When an In substitutional on Si (InSi) in beta-SiC (1 of 16 replaced) is calculated with PBE (remark: doubtful), the total magnetization of the cell is 0.302 μ_B and the largest single-site spin moment (m$_{max}$) is 0.022 μ_B.
We ran HSE06@PBE on a sheet of Bi$_2$Te$_2$S [R3m] (1-layer-thick film) (remark: doubtful) and found that its electron affinity χ is 3.9 eV.